First-principles data

formula & space group & functional & result & expt. \\
\hline
B1 Mn1 Si1 & I4mm, No. 107 & r2SCAN & calculated density 5.77 g/cm³; E$_{compound}$ − E$_{competing}$ phases 227 meV per atom; cohesive energy E$_c$ 4.78 eV per atom & - \\
In2 Mg1 N22 P12 & Pm, No. 6 & r2SCAN & calculated density 3.19 g/cm³; E$_{compound}$ − E$_{competing}$ phases 36 meV per atom; cohesive energy E$_c$ 4.64 eV per atom & - \\
scandium oxysulfide (Sc$_2$O$_2$S) & P-3m1, No. 164 & r2SCAN & calculated density 3.77 g/cm³ & - \\
Ba13 Ge1 O14 & P2$_1$/m, No. 11 & r2SCAN & calculated density 5.83 g/cm³; E$_{compound}$ − E$_{competing}$ phases 48 meV per atom; cohesive energy E$_c$ 5.17 eV per atom & - \\
niobium oxynitride (NbON) & Pca2$_1$, No. 29 & r2SCAN+rVV10 & calculated density 6.54 g/cm³; E$_{compound}$ − E$_{competing}$ phases 44 meV per atom; cohesive energy E$_c$ 6.82 eV per atom & - \\
Cs10Hf5O2F30 & C2/m & r2SCAN+rVV10 & calculated density 5.38 g/cm³; E$_{compound}$ − E$_{competing}$ phases 113 meV per atom; cohesive energy E$_c$ 5.06 eV per atom & - \\
RbCu3Se2 & R-3m & r2SCAN+rVV10 & calculated density 5.40 g/cm³; E$_{compound}$ − E$_{competing}$ phases 149 meV per atom; cohesive energy E$_c$ 3.50 eV per atom & - \\
Cd1 S4 Zn3 & P-43m, No. 215 & r2SCAN & calculated density 4.33 g/cm³; E$_{compound}$ − E$_{competing}$ phases 18 meV per atom; cohesive energy E$_c$ 3.08 eV per atom & - \\
Sn5Sb6 & R-3m & r2SCAN & calculated density 6.75 g/cm³; E$_{compound}$ − E$_{competing}$ phases 33 meV per atom; cohesive energy E$_c$ 2.85 eV per atom; DOS(E$_F$) 0.37 per eV per atom & - \\
Au2 Ca1 O6 & P4$_2$/mnm, No. 136 & r2SCAN & calculated density 7.91 g/cm³; cohesive energy E$_c$ 3.38 eV per atom; DOS(E$_F$) 0.18 per eV per atom & - \\
dicalcium nitride (Ca$_2$N) & R-3m, No. 166 & r2SCAN & calculated density 2.18 g/cm³; E$_{compound}$ − E$_{competing}$ phases -80 meV per atom; cohesive energy E$_c$ 3.89 eV per atom; DOS(E$_F$) 0.26 per eV per atom & - \\
Mg1 Pd2 Tl1 & Fm-3m, No. 225 & r2SCAN & calculated density 10.67 g/cm³; E$_{compound}$ − E$_{competing}$ phases 28 meV per atom; cohesive energy E$_c$ 3.45 eV per atom; DOS(E$_F$) 0.36 per eV per atom & - \\
La1 Mo1 O3 & R-3, No. 148 & r2SCAN+U & calculated density 6.39 g/cm³; E$_{compound}$ − E$_{competing}$ phases 185 meV per atom & - \\
Bi7 Ga2 O11 & Cc, No. 9 & r2SCAN+rVV10 & calculated density 8.98 g/cm³; E$_{compound}$ − E$_{competing}$ phases 84 meV per atom; cohesive energy E$_c$ 4.08 eV per atom; DOS(E$_F$) 0.05 per eV per atom & - \\
B2 Mn1 Re1 & Amm2, No. 38 & r2SCAN & calculated density 11.67 g/cm³; E$_{compound}$ − E$_{competing}$ phases 44 meV per atom; cohesive energy E$_c$ 6.11 eV per atom; DOS(E$_F$) 0.33 per eV per atom & - \\
Ba4 F34 Mg11 Pb2 & P-1, No. 2 & r2SCAN & calculated density 4.71 g/cm³; E$_{compound}$ − E$_{competing}$ phases 1 meV per atom; cohesive energy E$_c$ 5.00 eV per atom & - \\
cubic perovskite rubidium tantalate & - & r2SCAN & calculated density 7.96 g/cm³; E$_{compound}$ − E$_{competing}$ phases 24 meV per atom; cohesive energy E$_c$ 6.25 eV per atom & - \\
Ir2 P10 Pt3 & P2$_1$/c, No. 14 & r2SCAN & calculated density 9.08 g/cm³; E$_{compound}$ − E$_{competing}$ phases 13 meV per atom; cohesive energy E$_c$ 5.14 eV per atom & - \\
epsilon-iron monosilicide & P2$_1$3, No. 198 & r2SCAN & calculated density 6.35 g/cm³; cohesive energy E$_c$ 4.94 eV per atom; DOS(E$_F$) 0.328 per eV per atom & density = 6.162 g/cm³ (X-ray) \\
C3 P1 Ta4 & P6$_3$/mmc, No. 194 & r2SCAN+rVV10 & calculated density 13.51 g/cm³; E$_{compound}$ − E$_{competing}$ phases 23 meV per atom; cohesive energy E$_c$ 8.28 eV per atom; DOS(E$_F$) 0.21 per eV per atom & - \\
infinite-layer LaNiO$_2$ & - & r2SCAN+U & calculated density 7.19 g/cm³; E$_{compound}$ − E$_{competing}$ phases 230 meV per atom; DOS(E$_F$) 0.11 per eV per atom & - \\
Co2 Mn1 Ta1 & Fm-3m, No. 225 & r2SCAN & calculated density 11.16 g/cm³; E$_{compound}$ − E$_{competing}$ phases -88 meV per atom; cohesive energy E$_c$ 5.45 eV per atom; DOS(E$_F$) 0.49 per eV per atom & - \\
Bi1 La4 Lu1 O24 V6 & C2, No. 5 & r2SCAN & calculated density 5.80 g/cm³; E$_{compound}$ − E$_{competing}$ phases 24 meV per atom; cohesive energy E$_c$ 6.35 eV per atom & - \\
As2 Cu2 Ge3 Te2 & Imm2, No. 44 & r2SCAN+rVV10 & calculated density 5.80 g/cm³; E$_{compound}$ − E$_{competing}$ phases 15 meV per atom; cohesive energy E$_c$ 3.57 eV per atom; DOS(E$_F$) 0.12 per eV per atom & - \\